Simulation summary

Formula; Case; Method; Remark; Result
amorphous SiO2 surface with an OH density of 4.1 nm⁻²; "reaction Mo(MeCp)(CO)2(NO) → Mo(MeCp)(CO)(NO)* + CO (Mo(MeCp)(CO)2(NO) = dicarbonyl(methylcyclopentadienyl)(nitrosyl)molybdenum) at a full inhibitor layer of (dimethylamino)trimethylsilane (bound by SiMe3(NMe2) + H* → SiC3H9* + C2H7N; 2.8 per nm²), 1.45 nm² cell, gas at 10 Pa"; transition-state theory on ωB97M-V//r²SCAN+rVV10; "not checked against measurements; one patch of a glass that a learned potential made; the slab has a lower form; with estimated vibrations"; "log10 of the net turnover frequency in s⁻¹ at 150 °C, neglecting competing reactions -16.5; log10 of the net turnover frequency in s⁻¹ at 250 °C, neglecting competing reactions -13.7; log10 of the net turnover frequency in s⁻¹ at 350 °C, neglecting competing reactions -11.8"
Si(100)-(2×1), with one NH2 and one H on each dimer, and every NH2 on the same side of the row; "reaction [C4H9S]* + Ru(tmm)(CO)3 → [C4H9S]Ru(tmm)(CO)2* + CO (Ru(tmm)(CO)3 = tricarbonyl(trimethylenemethane)ruthenium) at a full inhibitor layer of butanethiol (bound by BuSH + NH2* → C4H9S* + NH3; 3.4 per nm²), less one molecule per cell,, 1.18 nm² cell, gas at 10 Pa"; transition-state theory on r²SCAN+rVV10; "not checked against measurements; an unconfirmed saddle; with estimated vibrations"; "Arrhenius activation energy E_a with the adsorbed state as initial state, T = 250 °C 1.90 eV; log10 of the forward prefactor in s⁻¹ at 250 °C, with the adsorbed state as the initial state 13.7; log10 of the first-order rate constant for reaction of the adsorbed species, in s⁻¹, at 250 °C -4.6; log10 of the backward rate constant (s⁻¹) at 250 °C 8.6; log10 of the reactive uptake coefficient at 250 °C -17.4"
pristine Mo(110); "H2 adsorbed on a full inhibitor layer of pivalic acid (bound by tBuCOOH → C5H9O* + O* + ½ H2; 2.6 per nm²), 1.54 nm² cell"; rev-vdW-DF2//r²SCAN+rVV10; r2SCAN+rVV10 missed its lab check on layers' densities and losses; energy of molecular adsorption, with negative values meaning bound -0.06 eV
monoclinic HfO2(-111) hydroxylated to 2.3 OH/nm² at terminal sites and 2.3 OH/nm² at bridging sites; reaction O-H* + HfCp(NMe2)3 → O-Hf(NMe2)3* + CpH (HfCp(NMe2)3 = (cyclopentadienyl)tris(dimethylamido)hafnium), 1.31 nm² cell, gas at 10 Pa; transition-state theory on HSE06-D3(BJ)//r²SCAN+rVV10; "r2SCAN+rVV10 missed its lab check on sticking probabilities; a lower path may exist; with estimated vibrations"; log10 of the first-order rate constant for reaction of the adsorbed species, in s⁻¹, at 250 °C 5.2
pristine (100) surface of TiN; "reaction Mo(CO)6 → Mo(CO)5* + CO* at a full inhibitor layer of 3-hexyne (bound by hexyne → C6H9* + ½ H2; 2.8 per nm²), 1.78 nm² cell"; rev-vdW-DF2//r²SCAN+rVV10; "not checked against measurements; its electronic state is in doubt"; E(adsorbed products) − E(separated reactants) 0.36 eV
amorphous Si3N4 with 4.3 NH2 and 4.3 NH per nm²; "reaction Ru(tmm)(CO)3 → Ru(tmm)(CO)2* + CO (Ru(tmm)(CO)3 = tricarbonyl(trimethylenemethane)ruthenium) at a full inhibitor layer of octylphosphonic acid (bound by OctPO3H2 + NH2* → PC8H18O3* + NH3; 4.3 per nm²), less one molecule per cell,, 1.16 nm² cell, gas at 10 Pa"; transition-state theory on HSE06-D3(BJ)//r²SCAN+rVV10; "not checked against measurements; a lower path may exist; a structure isn't fully relaxed; energies may be too low, as the slab itself rearranged; from a constrained structure, not a true saddle; its edge-sharing tetrahedra may be unusually reactive; one patch of a glass that a learned potential made; the final products' energy is unknown; the reference layer relaxed to a lower form; the slab has a lower form; with estimated vibrations"; "log10 of the net turnover frequency in s⁻¹ at 150 °C, neglecting competing reactions -75.7; log10 of the net turnover frequency in s⁻¹ at 250 °C, neglecting competing reactions -61.2; log10 of the net turnover frequency in s⁻¹ at 350 °C, neglecting competing reactions -51.4"
pristine W(110); "TaCl5 adsorbed on a full inhibitor layer of butanethiol (bound by BuSH → C4H9S* + ½ H2; 6.1 per nm²), 1.48 nm² cell"; transition-state theory on rev-vdW-DF2//r²SCAN+rVV10; "not checked against measurements; with estimated vibrations"; log10 of the molecular desorption rate constant in s⁻¹ at 250 °C 12.2
amorphous Al2O3 surface with an OH density of 7.2 nm⁻²; reaction O-H* + Ru(acac)3 → O-Ru(acac)2* + Hacac (Ru(acac)3 = tris(acetylacetonato)ruthenium), 2.22 nm² cell, gas at 10 Pa; transition-state theory on r²SCAN+rVV10; "this method missed its lab check on sticking probabilities; a lower, reacted state exists; one patch of a glass that a learned potential made; other bonds change too; the saddle covers only an earlier part of the step; the saddle may be that of another motion; the slab has a lower form"; log10 of the forward prefactor in s⁻¹ at 250 °C, with the adsorbed state as the initial state 12.8
bare Ru(0001); "bis(cyclopentadienyl)dimethylhafnium adsorbed on a full inhibitor layer of trimethoxy(propyl)silane (bound by Si(nPr)(OMe)3 → SiC6H15O3* + ½ H2; 1.9 per nm²), less one molecule per cell,, 1.57 nm² cell"; transition-state theory on r²SCAN+rVV10; "not checked against measurements; with estimated vibrations"; "Arrhenius E_des for intact molecular desorption at 250 °C 1.81 eV; log10 of the pre-exponential factor for molecular desorption in s⁻¹ at 250 °C 20.3; log10 of the molecular desorption rate constant in s⁻¹ at 150 °C -1.2; log10 of the molecular desorption rate constant in s⁻¹ at 250 °C 2.9; log10 of the molecular desorption rate constant in s⁻¹ at 350 °C 5.7"
pristine Cu(111); "H2O adsorbed on a full inhibitor layer of butyl(dimethylamino)dimethylsilane (bound by SiMe2(nBu)(NMe2) → SiC8H20N* + ½ H2; 1.3 per nm²), 1.48 nm² cell"; optB88-vdW//r²SCAN+rVV10; r2SCAN+rVV10 missed its lab check on layers' densities and losses; energy of molecular adsorption, with negative values meaning bound -0.42 eV
clean copper (100) versus OH-terminated amorphous SiO2 (4.1 OH/nm²); initial uptake of (cyclopentadienyl)tris(dimethylamido)hafnium with no inhibitor, precursor at 10 Pa; transition-state theory on optB88-vdW//r²SCAN+rVV10 (no better than guessing on published processes); "r2SCAN+rVV10 missed its lab check on sticking probabilities; first steps on ideal surfaces, not a film's selectivity; one patch of a glass that a learned potential made; the slab has a lower form; this approach missed its lab check on selectivity; uptake on Cu(100) may be too high"; log10 of the uptake rate ratio of Cu(100) to SiO2 at 250 °C -4.3
Cl/Si0.5Ge0.5(100)-(2×1) (two Cl per dimer, one on each atom); reaction PH2(tBu) → PH(tBu)* + H* (PH2(tBu) = (tert-butyl)phosphine), 1.22 nm² cell; HSE06-D3(BJ)//r²SCAN+rVV10; "r2SCAN+rVV10 missed its lab check on barriers; one random arrangement of the alloy"; apparent activation energy relative to the separated reactants 0.67 eV